DFT results

HfMgF6 in Fm-3m by HSE06+BSE (remark: doubtful: the reference from which the result counts may be unsound) → binding energy of the lowest zero-momentum exciton 3.530 eV
CaO2 in Pna2_1 by HSE06+BSE → binding energy of the lowest zero-momentum exciton 2.583 eV, first bright exciton energy EX 5.140 eV, refractive index at λ = 589 nm from the Bethe–Salpeter equation 1.865; vs lab value: CaO2 (tetragonal, I4/mmm): refractive index = 1.895 (at 589 nm)
Mo2BaK2O8 in R-3m, ε_[1-100] = -1%, uniaxial by HSE06+BSE → binding energy of the lowest zero-momentum exciton 2.605 eV, first bright exciton energy EX 3.738 eV, refractive index at λ = 589 nm from the Bethe–Salpeter equation 1.846
Sr2P2O7 in C2/m, [001]–[010] shear strain: +1.12% by HSE06+BSE → binding energy of the lowest zero-momentum exciton 0.962 eV, first bright exciton energy EX 6.033 eV, refractive index at λ = 589 nm from the Bethe–Salpeter equation 1.701